DFT results

HISS+SOC run on Sr₂CdPAs in Cmc2₁ finished: calculated Eg^dir = 1.608 eV, mh* (harmonic average over directions) = 0.361 m_0